DFT results

formula; symmetry; case; method; remark; result
bixbyite yttrium oxide; -; Ca substitutional on Y (CaY), charge 0, spin 1/2, on the Y site with 6 O at a mean 2.28 Å, about C1 symmetry, nucleus: O with 4 Y at 2.27 to 2.35 Å, 2.82 Å from the atom with the most spin; r2SCAN on HSE06 geometries; a lower, rearranged state exists; "¹⁷O NQCC -2.01 MHz; Voronoi spin population of the atom 0.096 electrons"
interstitial H in amorphous In-W oxide (In:W = 5:1); -; 165-atom sample no. 3, Fermi level at the conduction band minimum, against ½H2; HSE06 (relaxed in HSE06); "a learned potential made the glass; the activation energy is too high, to judge by measurements on In-Ga-Zn oxides"; formation energy of the most stable site plus percolation barrier for migration, charge +1 0.51 eV
third transition state in the aqueous cleavage of the Si-O bond of Si(OH)3-OSi(NH2)3 (a cluster model of silicon oxynitride) by water; -; "3 further explicit waters, in pure water, associative path; at this point: Si-O breaks"; ωB97M-V/SMD//B3LYP-D4; -; "Wiberg index of the scissile Si–O bond to the leaving group 0.26; IAO-derived charge of the silicon center 1.88 e; IAO-derived partial atomic charge on the O being displaced -1.04 e"
ordered In0.5Al0.5P; P-4m2; Ge substitutional on In (GeIn); HSE06; "a lower state may be missing; a charge may not be stable; a further charge may be stable; this method missed its lab check"; lowest stable charge state -1 e
aqueous cleavage of the Si-B bond of SiH2(OH)-BH3⁻ (a cluster model of boron-doped silicon) by water (helped by H3PO4); -; reactants plus 3 explicit H2O, etchant conc. 1 M, direct non-adduct route; ωB97M-V/SMD//B3LYP-D4; this method missed its lab check; "electronic complexation energy (reactant complex minus separated reactants) -42.0 kJ/mol; H-transfer TS1 electronic energy relative to the reactant asymptote 21.9 kJ/mol; ΔE_INT with the bond unbroken vs. separated reactants -49.4 kJ/mol; electronic energy of the second transition state relative to the separated reactants (Si-O forms and Si-B breaks) -38.2 kJ/mol; electronic energy of the product complex relative to the isolated reactants -125.6 kJ/mol"
(0001) surface of fluorinated α-Al2O3, 10.2 F atoms/nm²; -; ligand transfer F* + AlCl(CH3)2 → CH3* + AlFCl(CH3), which hands CH3 to a top Al atom (originally bonded to 2 O and 2 F), 1.37 nm² surface cell; ωB97M-V//r2SCAN+rVV10; "r2SCAN+rVV10 missed its lab check on barriers; a higher saddle may lie on the way; a more strongly bound state lies off this path; the starting site has a lower form"; largest cumulative energy rise from any state to a later one on the reaction and desorption pathway 1.33 eV
hexagonal gallium nitride; -; complex formed by a F substitutional on N and a Be substitutional on Ga (FN–BeGa), charge +1, Cs symmetry, atom: the defect's F, with 3 Ga and 1 Be as neighbours; r²SCAN; -; "Einstein wavenumber ν̃_E in the stiffest direction with the remaining atoms held fixed 277 1/cm; middle principal Einstein frequency of the atom with the rest of the lattice held fixed 264 1/cm; single-atom vibrational frequency in the softest direction with all other atoms frozen 222 1/cm"
cubic gallium arsenide; -; Ir substitutional on Ga (IrGa), charge 0, spin 1, about Cs symmetry, nucleus: As with 1 Ir at 2.41 Å and 3 Ga at 2.46 to 2.47 Å, 2.41 Å from the atom with the most spin; r2SCAN on HSE06 geometries; the ground state is unsure; "⁷⁵As NQCC -18.4 MHz; Voronoi spin population of the atom 0.155 electrons"
m-hafnium oxide; -; complex formed by a S substitutional on O and a Ba substitutional on Hf (SO–BaHf), q = +4, 3-coordinate O site, point group C1; HSE06 at r2SCAN's lattice; -; mean S–O distance (defect S to 3 O neighbours) 1.539 Å
In-Ga-O in the amorphous phase (In:Ga at. ratio 1:5); -; "Ga atom (with a share of the trapped electrons; neighbours O at 1.88, 1.91 and 1.93 Å; nearest metal In at 2.63 Å; 2.63 Å from the defect) at interstitial H (charge -1; as a hydroxyl; nearest metals Ga at 2.5 Å, Ga at 2.5 Å, Ga at 2.6 Å, Ga at 2.6 Å and Ga at 2.9 Å)"; r²SCAN; "such values missed their lab check; a learned potential made the glass; metals trap two of the electrons, and in HSE06 such forms are almost never as stable as charge +1; includes a lasting rearrangement of the glass"; "C_Q (e²qQ/h) of ⁷¹Ga -30.0 MHz; EFG asymmetry parameter η 0.30"
intermediate complex in the ligand exchange HfI4 + Ga(CH3)3 → Hf(CH3)I3 + Ga(CH3)2I in the gas phase; -; singlet, containing both reactant and product bonds, off the reaction pathway; PBE0-D3(BJ)//ωB97X-D3(BJ); not checked against measurements; relative enthalpy ΔH at 298 K (isolated reactants taken as zero) -43.3 kJ/mol
rutile titanium dioxide; P4_2/mnm; complex formed by a Mg substitutional on Ti and an Al substitutional on Ti (MgTi–AlTi), charge 0, spin 1/2, about C1 symmetry, nucleus: Mg with 6 O at 1.99 to 2.29 Å, part of the defect, 2.98 Å from the atom with the most spin; PBEsol on HSE06 geometries; "a lower, rearranged state exists; the isotropic part lacks core polarization"; "isotropic HFCC of magnesium-25 -0.29 MHz; anisotropic ²⁵Mg hyperfine coupling constant b (A∥ = a + 2b) -0.38 MHz"